Simulation summary

We ran DD-PBE0 on HSE06 geometries on the Be_Al–Mg_Al complex in AlN (charge 0, spin 1, about C1 symmetry, nucleus: Mg with 4 N at 1.99 to 2.21 Å, part of the defect, 3.8 Å from the atom with the most spin) (remark: the isotropic part lacks core polarization) and found that its isotropic HFCC of magnesium-25 is 2.21 MHz and its axial component b of the ²⁵Mg hyperfine tensor (A∥ = A_iso + 2b) is -1.13 MHz.

When the Ca_Al–Mg_Al complex in α-Al2O3 (charge -1, spin 1/2, about C1 symmetry, nucleus: Mg with 6 O at 1.91 to 2.21 Å, part of the defect, 1.99 Å from the atom with the most spin) is calculated with PBEsol on HSE06 geometries (remark: the isotropic part lacks core polarization), the isotropic HFCC of magnesium-25 is 2.19 MHz and the axial component b of the ²⁵Mg hyperfine tensor (A∥ = A_iso + 2b) is 0.17 MHz.

We ran PBEsol on HSE06 geometries on the N_O–Ti_Mg complex in MgO (charge 0, spin 1/2, about C4v symmetry, nucleus: Mg with 5 O at 2.09 to 2.14 Å and 1 N at 2.12 Å, 2.91 Å from the atom with the most spin, mean of 4 alike) (remark: the isotropic part lacks core polarization) and found that its isotropic HFCC of magnesium-25 is 0.52 MHz and its axial component b of the ²⁵Mg hyperfine tensor (A∥ = A_iso + 2b) is -0.17 MHz.

We ran r2SCAN on HSE06 geometries on the Mg_Si–O_i complex in 4H-SiC (4H polytype, charge +1, spin 1/2, on the quasi-cubic site of Si, about C1 symmetry, nucleus: Mg with 1 O at 1.99 Å and 4 C at 2.02 to 2.46 Å, part of the defect, 2.1 Å from the atom with the most spin) (remark: the isotropic part lacks core polarization) and found that its isotropic HFCC of magnesium-25 is 5.30 MHz and its axial component b of the ²⁵Mg hyperfine tensor (A∥ = A_iso + 2b) is -3.75 MHz.

We ran r2SCAN on HSE06 geometries on the C_B–Mg_B complex in hexagonal BN (at the measured lattice, charge +1, spin 1/2, about C1 symmetry, nucleus: Mg with 4 N at 1.94 to 2.14 Å, part of the defect, 1.97 Å from the atom with the most spin) (remark: the isotropic part lacks core polarization) and found that its isotropic HFCC of magnesium-25 is 6.84 MHz and its axial component b of the ²⁵Mg hyperfine tensor (A∥ = A_iso + 2b) is -0.70 MHz.

When the In_Ga–Mg_Ga complex in beta-Ga2O3 (charge 0, spin 1/2, on the Ga site with 6 O at a mean 2.00 Å and the Ga site with 6 O at a mean 2.00 Å, about C1 symmetry, nucleus: Mg with 6 O at 1.97 to 2.16 Å, part of the defect, 2.13 Å from the atom with the most spin) is calculated with HSE06 (remark: the isotropic part lacks core polarization), the isotropic HFCC of magnesium-25 is 1.98 MHz and the axial component b of the ²⁵Mg hyperfine tensor (A∥ = A_iso + 2b) is -0.28 MHz.